DFT results

compound  system  theory  remark  result
Fd-3m diamond containing 2.8×10²¹ cm⁻³ of substitutional Sb (1.56% of all C sites)  periodic array of neutral dopants, at the undoped r2SCAN lattice, no spin-orbit coupling  r2SCAN meta-GGA  the same calculation in HSE06 missed its lab check  optical mass m_opt of the unperturbed host bands filled to the same electron concentration 0.431 m₀; unscreened plasma frequency ħω_p (rigid-band model of the undoped host, same electron density) 2.98 eV
hexagonal 2H-MoSe2 (P63/mmc) with Mo sites 4.17% occupied by V (6.7×10²⁰ dopants/cm³)  bulk layered crystal, periodic array of neutral dopants, at the undoped r2SCAN+rVV10 lattice, no spin-orbit coupling  r2SCAN on r2SCAN+rVV10 geometries  the same calculation in HSE06 missed its lab check  hole optical mass from rigid-band filling of the pure host to the same carrier concentration 1.00 m₀; rigid-band unscreened plasma energy of the pristine host at equal hole density 0.963 eV